First-principles data

Task: estimate the HSE06 result for Cu on Hf's site in monoclinic HfO2 (P21/c) (charge 0, spin 1/2, about C1 symmetry, nucleus: Hf with 7 O at 2.04 to 2.25 Å, 3.49 Å from the atom with the most spin) (remark: hardly checked against measurements for such a metal; a lower, rearranged state exists; the isotropic part lacks core polarization).
Answer: ¹⁷⁷Hf principal hyperfine coupling constant (smallest in magnitude) -4.92 MHz, ¹⁷⁷Hf A-tensor eigenvalue of intermediate magnitude -5.83 MHz and hafnium-177 hyperfine interaction tensor eigenvalue farthest from zero -6.10 MHz